Computed values

Calculations on SrCa4O5 in C2/m with r2SCANh yield a net magnetic moment μ of 0.00 μB/atom. With HSE06, we obtain for Ca₉Cu₂Zn₄O₁₄ in C2/m, No. 12 a net magnetic moment μ of 0.00 μB/atom. With r2SCAN, we obtain for DyCuSn in P6₃mc, No. 186 (remark: 4f moments left out) a net magnetic moment μ of 0.00 μB/atom. With r2SCAN, we obtain for PbCu₂S₃ in Cmc2₁, No. 36 a net magnetic moment μ of 0.00 μB/atom.